Simulation summary

Calculations on CsLi2Sb [Pmmn] with PET-OMat-S (machine-learned potential) yield a volume of 32.2 Å³ per atom. Calculations on Cd2Pb2PSb3 [C2] with DFT (PBEsol) yield a volume of 33.2 Å³ per atom. With MS-PBEl, we obtain for KCaI2Br [P1] an electron effective mass of 0.38 electron masses. With DFT (PBEsol), we obtain for In3AlAs2Sb2 [Fmm2] (remark: without LO-TO splitting) a highest zone-center phonon of 315 cm⁻¹.